Calculations on PtNiTe2 (#160) (+1.5% biaxial strain parallel to (0001)) with LDA yield a cell volume per atom of 20.8 Å³/atom.